Calculated properties

ordered Ta0.5Nb0.5As (space group Pc)
functional: MS-B86bl
energy of mixing from TaAs and NbAs in the I41md structure: -1.937 meV/atom